AlVO3 (R-3) / HSE06 / calculated energy band gap 3.02 eV
Pt5SnSb (P4/mmm) / r²SCAN / calculated energy band gap 0.00 eV
H2BPO5 (P1) / HSE06 / calculated energy band gap 8.66 eV
4Hb-TaSe2 (P63/mmc) / r²SCAN+D4 / calculated energy band gap 0.00 eV; vs experiment: TaSe2 (phase not stated): band gap 0 eV (a metal, no gap)
ZnAlCrS4 (P4122) / HSE06 / calculated energy band gap 2.89 eV
Mg3WN4 (Pmc21) / HSE06 / calculated energy band gap 4.54 eV
corundum-type Mg4Ta2O9 (P-3c1) / HSE06 / calculated energy band gap 5.98 eV
Si15As16P2S15 (P1) / G0W0 with spin-orbit coupling / calculated energy band gap 0.92 eV
Sr7PdSn8O24 (P4mm) / r²SCANh / calculated energy band gap 2.83 eV
CsZn4Ga5Te3Se9 (P1) / HSE06 / calculated energy band gap 2.60 eV
Co2MnN3 (R3m) / r²SCAN / calculated energy band gap 0.00 eV
Sc2ZrO5 (Cmcm) / HSE06 / calculated energy band gap 6.25 eV
inverse spinel Mg2TiO4 (Imma) / HSE06 / calculated energy band gap 4.45 eV
Ba3Sc2O6 (R-3c) / r²SCAN / calculated energy band gap 3.73 eV
Rb3ScAs2 (Ibam), start: r²SCAN / GW (G0W0 from r²SCAN) / calculated energy band gap 1.60 eV
Y2Hf2NbN6 (C2/m) / r²SCAN / calculated energy band gap 0.00 eV
Al5As3S3 (Pc) / r²SCAN+rVV10 / calculated energy band gap 2.10 eV
Ac2MgSiN4 (P21/m) / HSE06 / calculated energy band gap 2.17 eV
BaSi7P10 (P1) / HSE06 / calculated energy band gap 1.33 eV
La4Si2O8NF (P21) / r²SCAN / calculated energy band gap 3.26 eV
BaAu2SnSe4 (P422) / HSE06 / calculated energy band gap 1.30 eV
Cu2Mo4O13 (P-1) / HSE06 / calculated energy band gap 1.67 eV
In3Ga2Al4As9 (Imm2) / HSE06 / calculated energy band gap 1.54 eV
Ba8Ta14WTcO48 (C2) / HSE06 / calculated energy band gap 3.37 eV